{"compound": "Al8RhTi2", "space_group": "P4/mmm, #123", "method": "PBEsol+SOC", "density of states within about 0.4 eV of the Fermi level [states/eV per atom]": 0.462}
{"compound": "Mo4HfSe10", "space_group": "P-3m1, #164", "method": "DFT (LDA)", "density of states within about 0.4 eV of the Fermi level [states/eV per atom]": 0.566}
{"compound": "AgMnSc2C", "space_group": "P4/mmm, #123", "method": "DFT-HSE06", "density of states within about 0.4 eV of the Fermi level [states/eV per atom]": 0.416, "largest spin moment on one atom [μB]": 3.590}
{"compound": "Pb2Mg2Cs4As3P", "space_group": "Fmm2, #42", "method": "DFT (LDA)", "density of states within about 0.4 eV of the Fermi level [states/eV per atom]": 0.201}
{"compound": "Mg2Hg2Sr3P4", "space_group": "P-3m1, #164", "method": "DFT (LDA)", "density of states within about 0.4 eV of the Fermi level [states/eV per atom]": 0.322}
{"compound": "NiNb2", "space_group": "I4/mcm, #140", "method": "MS-PBEl", "density of states within about 0.4 eV of the Fermi level [states/eV per atom]": 1.022}
{"compound": "Nb2S3O", "space_group": "Pm", "method": "r²SCAN+D3(BJ)", "density of states within about 0.4 eV of the Fermi level [states/eV per atom]": 0.426, "highest zone-centre vibration of the computed cell [cm⁻¹]": 538.0}
{"compound": "FeBe3", "space_group": "P4/mmm", "method": "rVV10", "remark": "not the ground state", "density of states within about 0.4 eV of the Fermi level [states/eV per atom]": 0.511, "largest spin moment on one atom [μB]": 1.127}
{"compound": "Pt8Pd3Au", "space_group": "C2/m", "method": "optB88-vdW", "density of states within about 0.4 eV of the Fermi level [states/eV per atom]": 1.437}
{"compound": "GaAlFe4Zr4", "space_group": "C2/m, #12", "method": "rev-vdW-DF2", "density of states within about 0.4 eV of the Fermi level [states/eV per atom]": 0.911}
{"compound": "ordered Mg0.25Zn1.75Si", "space_group": "P-43m, #215", "method": "r²SCAN+D4", "remark": "doubtful", "density of states within about 0.4 eV of the Fermi level [states/eV per atom]": 0.200}
{"compound": "FeRh2Pb", "space_group": "I4/mmm", "method": "DFT-r2SCAN", "density of states within about 0.4 eV of the Fermi level [states/eV per atom]": 0.468, "spin polarisation near the Fermi level [%]": -38.79, "highest zone-centre vibration of the computed cell [cm⁻¹]": 210.4, "largest spin moment on one atom [μB]": 3.406}